G0W0+BSE predicts that SbF3 [Ama2] (at 1 GPa) (remark: doubtful: the step to a band edge, which was taken from another method's bands, may not hold here) has a photon energy of the first optically allowed exciton resonance of 5.996 eV.

HSE06+BSE predicts that B-Ta₂O₅ has a photon energy of the first optically allowed exciton resonance of 4.411 eV and a BSE refractive index at 589 nm of 2.408. As measured, Ta2O5 (phase not stated) has a refractive index of 2.28 (at 400 nm).

HSE06+BSE gives hexagonal BN (at 4 GPa) (remark: doubtful: the step to a band edge, which was taken from another method's bands, may not hold here) a photon energy of the first optically allowed exciton resonance of 5.326 eV.

HSE06+BSE gives SnGe₃O₆ [R3] (at 0.5 GPa) a photon energy of the first optically allowed exciton resonance of 3.835 eV and a BSE refractive index at 589 nm of 2.280.

HSE06+BSE predicts that InMoO₄F [C2/m] (under uniaxial strain of +3% in the [001] direction) has a photon energy of the first optically allowed exciton resonance of 3.819 eV and a BSE refractive index at 589 nm of 1.815.

HSE06+BSE predicts that γ-Ba₄Ta₂O₉ [P6₃/m] has a photon energy of the first optically allowed exciton resonance of 4.766 eV and a BSE refractive index at 589 nm of 2.031.

HSE06+BSE predicts that Cs2YbCl4 [I4/mmm] (at 1.5 GPa) (remark: doubtful: the result may have an error that comes from the set-up or the analysis) has a photon energy of the first optically allowed exciton resonance of 1.841 eV.